{"formula": "NbVMo2B4", "sg": "Amm2", "case": "Al substituting for B (site 1 of 3), 1 in 12", "xc": "r²SCAN", "N(E) within ~0.4 eV of EF [states/eV per atom]": 0.414}
{"formula": "Pt2CuIn", "sg": "P4/mmm", "xc": "PET-OMat-S (machine-learned potential)", "bulk modulus B0 [GPa]": 166}